| crystal | symmetry | system | measured | theory | remark | result |
|---|---|---|---|---|---|---|
| Hf₂TaC₃ | I4/mmm | neutral vacant tantalum site, simulation box of 30 atoms | - | DFT (PBE) | - | density of states N(E) averaged over approximately EF ± 0.4 eV 0.225 states/eV per atom |
| In₂AlAs₂Sb(100) surface | Imm2 | 8.5 Å thin film | - | DFT-LDA | - | conduction band minimum below the vacuum level 4.19 eV |
| β-tin nitride | P6₃/m | - | - | PET-OMat-S (machine-learned potential) | - | softest optical mode frequency at q = 0 (negative if unstable) -146.7 cm^-1 |
| rhombohedral perovskite cesium germanium tribromide(11-20) surface | - | 12.0 Å thin film | - | PBE+D3 | - | calculated lowest direct band-gap energy E_dir 2.250 eV |
| Sn₂Si₄C₅Ge | Cm | boron incorporated on the silicon sublattice (site 3 of 4), dopant: B, 12.5% | - | DFT (r2SCAN) | - | lattice parameter a 17.55 Å; b-axis lattice constant 3.210 Å; length of lattice vector c 5.933 Å; average bond length at the dopant site (3 nearest neighbors) 1.776 Å; change in average atomic volume -3.038 % |
| Zr₃TaC₄ | R-3m | - | - | DFT (r2SCAN) | - | density of states N(E) averaged over approximately EF ± 0.4 eV 0.205 states/eV per atom |
| AgCuAl(100) surface | Imm2 | 6.0 Å thin film | - | DFT (PBEsol) | - | surface energy per unit area 1.48 J/m^2 |
| BeZn2Te3 | Imm2 | - | - | DFT (PBEsol) | - | static dielectric constant 10.6 |
| Ag₂CuAl₂(001) surface | C2/m | 13.9 Å thin film | - | PBE+D3(BJ) | doubtful: it includes the strain energy of another functional's geometry | surface energy per unit area 1.52 J/m^2 |
| Ge₂STe(11-20) surface | R3m | 4.0 Å thin film | - | DFT (PBEsol) | - | surface energy per unit area 0.24 J/m^2 |
| α-quartz germania(0001) surface | - | 7.6 Å thin film | bulk GeO2 (hexagonal, quartz type, P3121): band gap 6.6 eV | PBE+D3(BJ) | - | calculated lowest direct band-gap energy E_dir 2.617 eV |
| ZrTiSi₂ | - | (100) thin film, thickness ≈ 10 Å, indices referred to the ordered cell, Hf substituted for the outermost Zr | - | DFT (PBEsol) | - | E_vac − EF 3.83 eV |
| InGaAl4N6 | Cm | neutral Cu interstitial, 36-atom cell, from the pure elements | - | DFT (PBEsol) | - | E_f 5.53 eV |
| InGa₂Sn₃ | I-4m2 | - | - | DFT (PBE) | - | theoretical density 6.622 g/cm3; mean nearest-neighbour (NN) spacing 2.932 Å; lattice parameter a 5.684 Å; length of lattice vector c 9.475 Å; mean separation ⟨d⟩ between gallium and its 6 closest neighbors 3.000 Å; mean separation ⟨d⟩ between indium and its 6 closest neighbors 3.060 Å |
| In₂SeS | P-3m1 | - | - | PET-OMat-S+D3(BJ) (machine-learned potential) | - | G_VRH 16.43 GPa; E_VRH 42.03 GPa; elastic constant C11 71.39 GPa; elastic constant C12 28.17 GPa; elastic constant C13 15.87 GPa; elastic constant C33 39.60 GPa |
| VPt3 | Pm-3m | (111) surface, 4.5 Å film | - | DFT (PBE) | - | mean nearest-neighbour (NN) spacing 2.549 Å; slab thickness between the outermost nuclei 2.387 Å; minimum interatomic distance 2.549 Å |